Task: estimate the PBE result for MnGaGe [#129] (-0.5% equibiaxial strain in (100)).
Answer: c 5.844 Å, crystal density 7.209 g/cm3, mean nearest-neighbor separation 2.521 Å, minimum first-shell coordination distance d_min of Ge 2.511 Å, maximum first-shell bond length around germanium 2.791 Å and out-of-plane strain normal to (100) 0.543 %
Experiment gives unstrained MnGaGe (Cu2Sb type, P4/nmm) a = 3.963, c = 5.895 Å.

Q: What does LAK give for BaPbZr2O6 [Pmm2] (remark: doubtful)?
A: The hole eff. mass (directional harmonic avg.) is 1.798 mₑ.

Task: estimate the mBJ result for MgSnO3 [R3c] (at 5 GPa).
Answer: calculated direct band gap 4.567 eV

Q: What does PET-OMAD-S (machine-learned potential) give for HfGeSiN4 [#24]?
A: The atomic volume is 11 A^3/atom.

Q: What does MEAM (force field) give for MnFe2Ni9 [#164] (-3% equibiaxial strain in (0001))?
A: The atomic volume is 11 A^3/atom.

Task: estimate the LDA result for Ru4HgPb [#187] (remark: doubtful: it includes the strain energy of another functional's geometry).
Answer: formation energy 0.6 eV atom⁻¹

Task: estimate the r2SCAN+rVV10 result for Hf2ZrSe3Te3 [#8].
Answer: average DOS within approximately ±0.2 eV of the Fermi level 0.128 states/eV per atom

Q: What does PBE+D3(BJ) give for Al4TeSe2S [P3m1]?
A: The atomic volume is 25 A^3/atom.

Q: What does PBE give for CsCrP2Se7 [#5]?
A: The largest local magnetic moment (spin contribution) is 2.844 μ_B.

Task: estimate the r2SCAN+D3(BJ) result for In3GaS4 [Pm].
Answer: average distance from the S site to its 3 nearest neighbors 2.474 Å

Task: estimate the r2SCAN result for Ba2GeVS6 [#164].
Answer: largest local magnetic moment (spin contribution) 1.094 μ_B

Q: What does PBE give for Sr3Ru2SnO9 [#65] (ε_biax = +1.5% in the (001) plane, all other strains zero)?
A: The average DOS within approximately ±0.4 eV of the Fermi level is 0.320 states/eV per atom, the spin polarization near the Fermi level is -23.61 %, the largest local magnetic moment (spin contribution) is 1.454 μ_B and the average in-plane normal stress (+ tensile, − compressive) is 5.277 GPa.

Q: What does PET-OMat-S (machine-learned potential) give for CoNiCu [#42]?
A: The atomic volume is 11 A^3/atom.

Task: estimate the RPBE result for ordered Si0.5Ge0.5O2 [#31].
Answer: hole eff. mass (directional harmonic avg.) 1.349 mₑ

Q: What does PBEsol give for B20 MnSi [#198] (ε_biax = +1% in the (001) plane, all other strains zero)?
A: The average DOS within approximately ±0.2 eV of the Fermi level is 0.669 states/eV per atom, the spin polarization near the Fermi level is -48.27 % and the largest local magnetic moment (spin contribution) is 1.037 μ_B.
When unstrained MnSi (B20, P213) is measured, the ordered moment is 0.4 μB (for Mn, approximate, helical ordered state).

Task: estimate the RPBE result for Ba2AlTaO6 [Fm-3m].
Answer: atomic volume 13 A^3/atom

Q: What does TPSS give for Ba2TiSnO6 [#123] (uniaxial [100] strain of +3%, laterally clamped)?
A: The calculated direct band gap is 2.755 eV.

Q: What does HSE06 give for HgGeS2 [P-6m2] (on the lattice of HgSnS2)?
A: The calculated energy band gap is 0.0 eV.

Task: estimate the r2SCAN result for Co3Nb4O12F2 [#166].
Answer: largest local magnetic moment (spin contribution) 2.760 μ_B

Q: What does HSE06+D3(BJ) give for CeC3O6H3 [#160]?
A: The largest local magnetic moment (spin contribution) is 0.977 μ_B.

Q: What does PBE give for Ho2Rh6Co6P7 [#147]?
A: The unit-cell edge length a is 9.356 Å and the c is 3.729 Å.

Q: What does PBE+D3(BJ) give for WReSe4 [#187]?
A: The unit-cell edge length a is 3.278 Å, the c is 12.66 Å, the crystal density is 9.664 g/cm3, the mean nearest-neighbor separation is 2.530 Å, the minimum first-shell coordination distance d_min of W is 2.537 Å and the maximum first-shell bond length around tungsten is 2.537 Å.

Task: estimate the PBE result for Zr3Si3N8 [P-6].
Answer: calculated energy band gap 2.1 eV

Task: estimate the PBE result for TiMoC [#156].
Answer: calculated energy band gap 0.0 eV